Computed values

PtNiCu$_2$ (space group I4/mmm, No. 139)
functional: HSE06
remark: doubtful: the cells may be in different spin or electronic states, so their differences needn't come from the stated change
average DOS within approximately ±0.4 eV of the Fermi level: 0.496 states/eV per atom

Sr$_2$CuNi$_3$Sb$_4$ (space group P$\bar{4}$m2, No. 115), neutral V$_\text{Ni}$ (5-fold site), 30-atom cell
functional: HSE06
average DOS within approximately ±0.4 eV of the Fermi level: 0.368 states/eV per atom

CoAgSb$_2$ (space group P$\bar{3}$m1, No. 164)
functional: optB86b-vdW
average DOS within approximately ±0.4 eV of the Fermi level: 0.664 states/eV per atom

CrNiP (space group P-62m), neutral P vacancy (3-fold site), 27-atom cell
functional: HISS
average DOS within approximately ±0.4 eV of the Fermi level: 0.251 states/eV per atom
spin polarisation in the vicinity of the Fermi level: 12.89 %
total spin moment per cell: 30.65 μ_B
maximum local spin moment: 3.486 μ_B